Compound, Space group, Theory, Remark, Formation enthalpy [eV/atom], lab value
WO3 (tungsten oxide), "P4/nmm, tetragonal", DFT-PBE, -, -2.1, "WO3 (P21/c): formation enthalpy = -201.45 kcal/mol, or -2.1839 eV/atom (298 K, yellow form)"
RhCu intermetallic, "P-6m2, hexagonal", DFT (LDA), -, 0.1, -
ZrSnS3Se, "P3m1, trigonal", PBE+D3(BJ), -, -1.0, -
Hf3Mo3CN5, P3m1, MACE-MPA-0 (machine-learned potential), -, -0.9, -
HfZr6VN8, P2/m, PET-OMat-S (machine-learned potential), -, -1.7, -
KSnSb (potassium tin antimonide), "P63mc, hexagonal", WC, -, -0.3, -
Ga7AlP3As5, "Cm, monoclinic", PBE+D3(BJ), doubtful: it includes the strain energy of another functional's geometry, -0.3, -
Si4Sn3Ge, P-43m, DFT (r2SCAN), -, 0.1, -